DFT results

isolated system of one neutral scandium atom and one neutral gallium atom, lowest electronic state found, head-on collision, by centre-of-mass energy; scalar-relativistic Hartree-Fock (remark: not checked against measurements); apsis of the collision at 1 eV: 2.199 Å; apsis of the collision at 3 eV: 1.956 Å; apsis of the collision at 10 eV: 1.631 Å; apsis of the collision at 30 eV: 1.314 Å; apsis of the collision at 100 eV: 1.003 Å; apsis of the collision at 300 eV: 0.741 Å
tetragonal CaCo2Si2 (space group I4/mmm), (001) top surface, current in that plane and perpendicular to [100], single crystal with fully diffuse surfaces; r2SCAN + a Boltzmann size-effect model (remark: not checked against measurements; its bulk resistivity comes from a calculation that missed its lab check); square-wire resistivity at 295 K and 5 nm linewidth: 59.2 micro-ohm cm; square-wire resistivity at 295 K and 10 nm linewidth: 36.2 micro-ohm cm; square-wire resistivity at 295 K and 20 nm linewidth: 24.6 micro-ohm cm
zinc blende phase of GaN with 2.08% of the cations and 2.08% of the N atoms removed to form compensating vacancies, stress-free, Ga47N47 cell; DFT (LDA); a-axis lattice constant: 4.453 Å
gas-phase dissociative electron attachment e⁻ + Al(EtCp)Me → Al(EtCp) + CH3⁻; B2GP-PLYP-D3(BJ)//ωB97X-D3(BJ) (remark: not checked against measurements); E_th (thermochemical, 0 K): 1.06 eV
substrate-free HfO2 film with a thickness of 8 cation layers, cut parallel to the (110) plane of the polar Pca21 crystal, polar axis c, with 1 × (O added as a peroxide) on each face per 36 Å² cell; PBEsol on r2SCAN+rVV10 geometries (remark: not checked against measurements); surface formation energy (mean of both faces, relative to the crystal and free O2 at 0 K): 1.65 J m⁻²; formation energy relative to monoclinic P21/c bulk and gas-phase O2 at 0 K: 530.1 meV per cation; E_rel of the parent crystal (reference: bulk monoclinic P21/c): 60.0 meV per cation; energy to add oxygen from O2 to the adsorbate-free film as peroxide, per added atom (negative if downhill): -0.070 eV; magnitude of the vacuum-level offset between the two faces: 1.72 eV
Si–O bond cleavage in Si(OH)F2-OSiH3 (a cluster model of SiO2) by HF2⁻ in aqueous solution, 3 further explicit waters, etchant at 1 mol/L, associative path; PBE0-D3(BJ)/SMD//B3LYP-D4 (remark: this method missed its lab check); TS4 Gibbs energy ΔG referenced to the separate reactants at 25 °C (Si–O bond rupture): 14.3 kJ mol⁻¹; product-complex free energy at 25 °C, referenced to the free reactants: -11.3 kJ mol⁻¹
α-cristobalite SiO2(101) slab with single (Q3) silanols at a coverage of 4.9 nm⁻², surface O atom (bonded to H and Si, and to Hf of the adsorbate; donating an H bond to O; level with the adsorbate-free surface's top heavy atom) beside the adsorbed product of the step Ge-O-H* + HfCl4 → Ge-O-HfCl3* + HCl (earlier: GeCl4 binds at O-H and loses Cl as HCl, then H2O replaces the grafted group's Cl with OH, releasing HCl (three times)), coverage 0.61 per nm²; PBEsol ΔSCF on r2SCAN+rVV10 geometries (remark: its lab check passed, but had no case like this; the product may have lower forms); O 1s core-electron binding energy (CEBE) from the adsorbate-free substrate's vacuum level on a scale anchored to one measured line: 539.42 eV; O 1s chemical shift referenced to the substrate's own O 1s line: 1.48 eV
reaction CH3C(CH2)C(CH3)CH3* → dmbd* + H* on Ru(10-15), dmbd: 2,3-dimethylbutadiene; rev-vdW-DF2 (remark: not checked against measurements); energy change of the surface reaction, each species adsorbed on its own: -0.60 eV